Simulation summary

| crystal | space group | system | functional | remark | isotropic ²⁹Si hyperfine coupling a [MHz] | axial ²⁹Si hyperfine coupling b (A∥ = a + 2b) [MHz] |
|---|---|---|---|---|---|---|
| 4H-SiC | P63mc | vanadium (V, which isn't a vacancy) on Si's site next to a vacancy of Si, 4H polytype, charge -1, spin 1, on the hexagonal site of Si and the quasi-cubic site of Si, about Cs symmetry, nucleus: Si with 4 C at 1.83 to 1.90 Å, 3.7 Å from the atom with the most spin, mean of 2 alike | DD-PBE0 on HSE06 geometries | the isotropic part lacks core polarization | 10.9 | 0.07 |
| diamond cubic Si | Fd-3m | Zn on Si's site next to interstitial Na, charge 0, spin 1/2, about Cs symmetry, nucleus: Si with 3 Si at 2.33 to 2.41 Å, 1 Zn at 2.71 Å and 1 Na at 2.77 Å, with the most spin | HSE06 hybrid DFT | probably depends on the cell's size; the isotropic part lacks core polarization | -106 | -40.1 |